| Formula | Space group | Case | Method | Average nearest-neighbor distance [angstrom] | ⟨d_NN⟩ (Ti site, 6-fold coordination) [angstrom] |
|---|---|---|---|---|---|
| rutile titanium(IV) oxide | P4₂/mnm | using the VO₂ cell parameters | DFT-PBE | 1.921 | 1.936 |